Computed values

Crystal; Case; Method; Remark; Result
bare monoclinic HfO2(-111); "F atom (bonded to W; one of 4 alike) of intact adsorbed WF6, coverage 0.76 per nm²"; r2SCAN+rVV10; at best metastable, as a reacted form is lower; "bond length F-W 1.87 Å; height above the adsorbate-free surface's top heavy atom 2.0 Å"
β-Si3N4(0001) with 6.0 NH2 and 6.0 NH per nm²; "F atom (in F5H5HfN3W; bonded to W and Hf) of the adsorbed product of the step Hf-N-H* + WF6 → Hf-N-WF5* + HF (earlier: HfCl4 binds at N-H and loses Cl as HCl, then NH3 replaces the grafted group's Cl with NH2, releasing HCl (three times)), coverage 0.67 per nm²"; r2SCAN+rVV10; the product may have lower forms; "bond length F-W 2.05 Å; bond length F-Hf 2.26 Å; height above the adsorbate-free surface's top heavy atom 2.6 Å"